First-principles data

Be2Sn2P3As in C2, +2.4% biaxial strain in the (001) plane, other dimensions held
functional: DFT-PBEsol
remark: doubtful
static dielectric constant: 14

hexagonal Au3Ag2In in P-6m2, shear strain of +2.25% between the [11-20] and [0001] directions
functional: PET-OMAD-S (machine-learned potential)
remark: without LO-TO splitting
top zone-centre optical mode: 169 1/cm

rhombohedral ordered Sc0.25In0.25Al0.5N in R3m
functional: DFT-PBEsol
stiffness matrix element C13: 94.23 GPa
stiffness matrix element C33: 487.3 GPa
stiffness matrix element C44: 124.4 GPa
ν_VRH: 0.241
polycrystalline P-wave velocity: 8.582 km/s
polycrystalline transverse sound velocity: 5.014 km/s

orthorhombic ZnBiI in Cmcm, uniaxially strained by +1.6% along [001], zero transverse strain
functional: rVV10
elastic strain energy: 1.347 meV per atom
σ (uniaxial, tension positive): 0.720 GPa

orthorhombic Al4GaN4As in Imm2
functional: DFT-PBEsol
K0: 156 GPa

tetragonal MnPtNi2 in I-4m2
functional: DFT (r2SCAN)
electronic DOS in a window of about ±0.4 eV centered on the Fermi energy: 0.861 states/eV per atom
spin polarization around the Fermi energy: -53.58 %
ω_max(Γ) of the simulation cell: 261.0 1/cm
largest atomic spin magnetic moment: 3.815 μ_B

orthorhombic Nb5Pd in Cmmm, -1% biaxial strain parallel to (010)
functional: DFT-PBEsol
volume: 17 Å3/atom

trigonal YScZn2Ga2 in P-3m1
functional: DFT (r2SCAN)
calculated electronic band gap: 0.0 eV

Zn2GeSiSb4 in I-4
functional: DFT (r2SCAN)
formation energy: 0.0 eV atom⁻¹

monoclinic Pb2SnZnSe4 in Pm, in the unit cell of Pb2SnZnS4
functional: HISS
calculated electronic band gap: 1.1 eV

monoclinic Cd6S2TeSe3 in Cm
functional: PET-MAD-S 1.6 (machine-learned potential)
K0: 49 GPa

monoclinic GaAlS2Se in Cm
functional: MACE-MPA-0 (machine-learned potential)
volume: 24 Å3/atom